DFT results

A (11-20) slab of rhombohedral LiInSe2 [R-3m, no. 166] (11.7 Å film) was studied in r2SCAN, where its EA equals 4.04 eV.